Calculated properties

With optB86b-vdW, we obtain for the neutral Al self-interstitial in monoclinic In₃AlAsSb₃ (C2) (48-atom cell, from the pure elements) (remark: doubtful: it includes the strain energy of another functional's geometry) an E_form of 1.66 eV.
With DFT (LDA), we obtain for a substitutional Cd impurity at the In site (12-fold site) in monoclinic Ag-Cu-In compound Ag₇Cu₂In₃ (Pm) (1 in 9) (remark: doubtful: it includes the strain energy of another functional's geometry) a substitution energy of -0.02 eV.
Calculations on the (110) face of tetragonal W-Ir compound WIr (P4/mmm) (5.8 Å film) with DFT-r2SCAN yield a mean nearest-neighbour (NN) spacing of 2.702 Å, a height difference between the highest and lowest nuclei in the film of 3.793 Å and a shortest interatomic contact of 2.692 Å.
With PET-OMat-S (machine-learned potential), we obtain for the (112̄0) face of rhombohedral titanium nickel sulfide Ti₃NiS₆ (R3̄) (11.5 Å film) a surface energy γ of 0.50 J m⁻².
With rVV10, we obtain for trigonal niobium vanadium sulfide Nb₂VS₆ (P3̄1m) an alloy formation enthalpy from the P3̄m1 parent compounds VS₂ and NbS₂ of 1.168 meV atom⁻¹ and a polycrystalline Poisson's ratio ν (Hill average) of 0.227.
Calculations on Co6Mg3AlSi2 (Immm) with DFT-PBEsol yield a mean atomic volume of 11.5 Å³/atom.
With r²SCAN+D3(BJ)+SOC, we obtain for a substitutional Mo impurity at the Sb site in trigonal PtSbSe (P3m1) (1 in 9) (remark: doubtful: it includes the strain energy of another functional's geometry) a substitution energy of 1.51 eV.
With BLYP, we obtain for cubic Ti-Co-Pt compound TiCo₄Pt (F4̄3m) (remark: doubtful) a density of electronic states g(E) within roughly 0.4 eV on either side of the Fermi level of 1.321 states/eV per atom, a degree of spin polarisation around EF of -63.35 % and a maximum local spin moment of 1.457 μB.